{"compound": "Mo", "space_group": "Im-3m", "system": "O-O pair (interstitial O), 108-site supercell", "method": "RPBE on rescaled r2SCAN geometries", "remark": "not checked against measurements; the interaction reaches far, so further shells and periodic images may matter; only an order of magnitude, with no vibrational entropy", "base-10 logarithm of the mass-action constant for pair formation at 100 °C (dilute solution, concentrations per host atom)": 12.8, "base-10 logarithm of the mass-action constant for pair formation at 400 °C (dilute solution, concentrations per host atom)": 7.1}